H diffusion along the coincidence interface of Rh(111) with bcc Ta(110), 6:5 coincidence cell, rotation angle 19.5°, Ta strained by -0.4% and -2.4% by DFT-r2SCAN (remark: this method missed its lab check; an idealized interface; metastable, as the host can rebuild around the defect) => relative energy of substitutional H, referenced to the most stable H state there 1.03 eV
H diffusion along the coincidence interface of Ru(0001) with O-terminated α-quartz SiO2(0001), near-coincidence 13:4 cell, rotated through 13.9°, SiO2 layer under -0.9% and -0.9% in-plane strain by DFT-r2SCAN (remark: this method missed its lab check; an idealized interface) => relative energy of substitutional H, referenced to the most stable H state there 1.25 eV